Q: What does r2SCAN+rVV10 give for La2I5Cl (Pm)?
A: The field gradient Vzz (Cl) is -5.20 ×10²¹ V/m², the field gradient's asymmetry (Cl) is 0.15, the quadrupole coupling size (Cl) is 10.3 MHz and the highest NQR line (Cl) is 5.15 MHz.